First-principles data

Q: What does HSE06 hybrid DFT give for RbTlPbF₆ in #149?
A: The calculated band gap is 4.65 eV.

Task: estimate the r2SCAN+rVV10 result for NH4Te2 in I-42m.
Answer: Fermi-level DOS projected onto N 2p orbitals (per eV per N atom) 0.002, Fermi-level DOS projected onto H 1s orbitals (per eV per H atom) 0.001, Fermi-level DOS projected onto Te 5s orbitals (per eV per Te atom) 0.024 and Fermi-level DOS projected onto Te 5p orbitals (per eV per Te atom) 0.39